Q: What does r²SCAN give for an O atom (bonded to 1 In, 1 Ga and 2 Zn at 1.87 to 2.48 Å) in low-density a-InGaZnO₄ model with ρ = 5.53 g·cm⁻³ (quenched structure 2, no defects) (remark: such values missed their lab check; a learned potential made the glass)?
A: The ¹⁷O NMR quadrupolar coupling parameter C_Q is 3.30 MHz and the EFG asymmetry parameter η is 0.17.

Q: What does DD-PBE0 on HSE06 geometries give for Pt in an interstitial position in α-quartz silicon dioxide in P3₂21 (charge +1, spin 1/2, about C2 symmetry, nucleus: O with 2 Si at 1.63 to 1.64 Å, 2.52 Å from the atom with the most spin, mean of 2 alike)?
A: The a_iso(¹⁷O) is -32.6 MHz, the ¹⁷O axial hyperfine parameter b with A∥ = a + 2b is -7.72 MHz, the ¹⁷O quadrupolar coupling constant CQ is -5.44 MHz and the ∫(ρ↑ − ρ↓) dV over the atom's Voronoi cell is 0.049 electrons.

Q: What does r²SCAN+rVV10 give for tBuOH adsorbed on bare Ru(0001) (molecularly adsorbed at 0.99 per nm²) (remark: this method missed its lab check)?
A: The energy of adsorption, negative when adsorption is favorable is -1.10 eV.

Task: estimate the rev-vdW-DF2//r²SCAN+rVV10 result for the reaction C2H4(g) → C2H4* (addition to dangling bonds; one C atom bonds to each site) at two neighbouring rebonded atoms at a step's foot (bare Si and bare Si) on H-covered Si(001)-(2×1) with rebonded SB step edges, apart from the reacting sites (A = 4.73 nm² per surface cell) (remark: not checked against measurements).
Answer: overall reaction energy, from the separated reactants to the product -2.59 eV

Task: estimate the r²SCAN on r²SCAN+rVV10 geometries result for a C atom (bonded to H, C and N; 1.5 Å above the adsorbate-free surface's top heavy atom) of intact adsorbed imidazole on OH-terminated m-HfO₂(1̄11) (terminal OH: 2.3 nm⁻², bridging OH: 2.3 nm⁻²) (adsorbate coverage of 0.76 per nm²).
Answer: C Bader charge (ground state) 0.52 e, C Bader charge (core-hole state, incl. hole charge) -0.78 e and Bader electron gain ΔN of the adsorbate in response to core ionization (overestimates the transferred charge) 0.12